First-principles data

We ran r2SCAN on rhombohedral CuS₄Ti₂ (R-3m) and found that its mean Bader charge (Cu) is 0.58 e, its mean Bader charge (Ti) is 1.78 e and its mean Bader charge (S) is -1.04 e.
We ran r2SCAN on trigonal Al₈YZr₃ (P3m1) and found that its mean Bader charge (Y) is 1.37 e, its mean Bader charge (Zr) is 0.97 e and its mean Bader charge (Al) is -0.54 e.
When Pt2Zn (P2/m) is calculated with r2SCAN, the mean Bader charge (Pt) is -0.36 e and the mean Bader charge (Zn) is 0.71 e.
When hexagonal Co₃Ga₂Sm (P6/mmm) is calculated with r2SCAN, the mean Bader charge (Sm) is 1.47 e, the mean Bader charge (Co) is -0.39 e and the mean Bader charge (Ga) is -0.15 e.
We ran r2SCAN+rVV10 on rhombohedral LaRhSr (R-3m) and found that its mean Bader charge (Sr) is 0.94 e, its mean Bader charge (La) is 0.95 e and its mean Bader charge (Rh) is -1.89 e.
We ran r2SCAN on La2YAl2 (Immm) and found that its mean Bader charge (La) is 0.86 e, its mean Bader charge (Y) is 1.21 e and its mean Bader charge (Al) is -1.46 e.
When orthorhombic GaSr (Cmcm) is calculated with r2SCAN, the mean Bader charge (Sr) is 1.29 e and the mean Bader charge (Ga) is -1.29 e.
We ran r2SCAN+rVV10 on Y4RhTeSe2 (P2/m) and found that its mean Bader charge (Y) is 1.71 e, its mean Bader charge (Rh) is -2.31 e, its mean Bader charge (Te) is -1.47 e and its mean Bader charge (Se) is -1.53 e.
We ran r2SCAN on tetragonal F₂K₂O₅Pa₂ (I4/mmm) and found that its mean Bader charge (K) is 0.88 e, its mean Bader charge (Pa) is 3.03 e, its mean Bader charge (O) is -1.24 e and its mean Bader charge (F) is -0.82 e.
When monoclinic BaS₂Se (C2/c) is calculated with r2SCAN+rVV10, the mean Bader charge (Ba) is 1.47 e, the mean Bader charge (Se) is -0.01 e and the mean Bader charge (S) is -0.73 e.
When trigonal AgBiCoF₆ (P-31c) is calculated with r2SCAN+U, the mean Bader charge (Ag) is 0.81 e, the mean Bader charge (Bi) is 2.25 e, the mean Bader charge (Co) is 1.54 e and the mean Bader charge (F) is -0.77 e.
We ran r2SCAN on tetragonal Ac₂Al₄Au₃Ge (P-4m2) and found that its mean Bader charge (Ac) is 1.71 e, its mean Bader charge (Au) is -2.60 e, its mean Bader charge (Al) is 1.45 e and its mean Bader charge (Ge) is -1.39 e.
We ran r2SCAN on orthorhombic BrF₃Th (Pnma) and found that its mean Bader charge (Th) is 2.96 e, its mean Bader charge (Br) is -0.63 e and its mean Bader charge (F) is -0.78 e.
When Sc2PtAlS (P4/nmm) is calculated with r2SCAN, the mean Bader charge (Sc) is 1.66 e, the mean Bader charge (Pt) is -3.35 e, the mean Bader charge (Al) is 1.60 e and the mean Bader charge (S) is -1.57 e.
We ran r2SCAN+U on monoclinic CaMoO₅Si (C2/c) and found that its mean Bader charge (Ca) is 1.65 e, its mean Bader charge (Mo) is 2.41 e, its mean Bader charge (Si) is 3.31 e and its mean Bader charge (O) is -1.48 e.
When orthorhombic B₃BeMo₄ (Pmm2) is calculated with r2SCAN, the mean Bader charge (Mo) is 0.49 e, the mean Bader charge (Be) is 1.30 e and the mean Bader charge (B) is -1.08 e.
We ran r2SCAN on rhombohedral B₆Ba₇O₁₈Tl (R-3) and found that its mean Bader charge (Tl) is 1.65 e, its mean Bader charge (Ba) is 1.64 e, its mean Bader charge (B) is 2.39 e and its mean Bader charge (O) is -1.52 e.
When LiCrSi2O6 (P21/c) is calculated with r2SCAN+U, the mean Bader charge (Li) is 0.91 e, the mean Bader charge (Cr) is 1.94 e, the mean Bader charge (Si) is 3.34 e and the mean Bader charge (O) is -1.59 e.
We ran r2SCAN on K2PdCl4F2 (I4/mmm) and found that its mean Bader charge (K) is 0.89 e, its mean Bader charge (Pd) is 1.32 e, its mean Bader charge (Cl) is -0.46 e and its mean Bader charge (F) is -0.62 e.
When tetragonal Ag₂CuGeS₄ (I-4) is calculated with r2SCAN, the mean Bader charge (Ag) is 0.47 e, the mean Bader charge (Cu) is 0.63 e, the mean Bader charge (Ge) is 1.38 e and the mean Bader charge (S) is -0.74 e.
When rhombohedral Al₄Ge₂LaPt (R-3m) is calculated with r2SCAN, the mean Bader charge (La) is 1.51 e, the mean Bader charge (Pt) is -4.42 e, the mean Bader charge (Al) is 1.86 e and the mean Bader charge (Ge) is -2.27 e.
We ran r2SCAN on FeAl (Cmmm) and found that its mean Bader charge (Fe) is -1.11 e and its mean Bader charge (Al) is 1.11 e.
When monoclinic Ag₃F₇Zr (Cm) is calculated with r2SCAN, the mean Bader charge (Ag) is 0.80 e, the mean Bader charge (Zr) is 2.87 e and the mean Bader charge (F) is -0.75 e.
When Pd6PtAg5 (Immm) is calculated with r2SCAN, the mean Bader charge (Pd) is -0.08 e, the mean Bader charge (Pt) is -0.27 e and the mean Bader charge (Ag) is 0.15 e.
When tetragonal NiRu₄Sc₅ (P4/mmm) is calculated with r2SCAN, the mean Bader charge (Sc) is 1.48 e, the mean Bader charge (Ni) is -1.26 e and the mean Bader charge (Ru) is -1.53 e.
When orthorhombic Al₃Co₂Sr (Cmcm) is calculated with r2SCAN, the mean Bader charge (Sr) is 1.27 e, the mean Bader charge (Co) is -2.08 e and the mean Bader charge (Al) is 0.96 e.
We ran r2SCAN on LiAgRhF6 (P-31c) and found that its mean Bader charge (Li) is 0.92 e, its mean Bader charge (Ag) is 1.09 e, its mean Bader charge (Rh) is 1.86 e and its mean Bader charge (F) is -0.64 e.
When YSc2RhIn3Ge2 (Amm2) is calculated with r2SCAN, the mean Bader charge (Y) is 1.60 e, the mean Bader charge (Sc) is 1.52 e, the mean Bader charge (Rh) is -1.45 e, the mean Bader charge (In) is -0.02 e and the mean Bader charge (Ge) is -1.56 e.
When tetragonal Rh₂TaZn (I4/mmm) is calculated with r2SCAN, the mean Bader charge (Ta) is 1.51 e, the mean Bader charge (Rh) is -0.88 e and the mean Bader charge (Zn) is 0.25 e.
When tetragonal Ag₃Ca₂Zn₅ (P-4m2) is calculated with r2SCAN, the mean Bader charge (Ca) is 1.41 e, the mean Bader charge (Ag) is -0.56 e and the mean Bader charge (Zn) is -0.23 e.
When monoclinic Ag₂BaF₆Ni (P2₁/c) is calculated with r2SCAN+U, the mean Bader charge (Ag) is 0.76 e, the mean Bader charge (Ba) is 1.70 e, the mean Bader charge (Ni) is 1.49 e and the mean Bader charge (F) is -0.79 e.
We ran r2SCAN+rVV10 on triclinic C₁₃H₁₆AgClN₂ (P-1) and found that its mean Bader charge (Ag) is 0.45 e, its mean Bader charge (C) is 0.16 e, its mean Bader charge (N) is -1.35 e, its mean Bader charge (H) is 0.05 e and its mean Bader charge (Cl) is -0.67 e.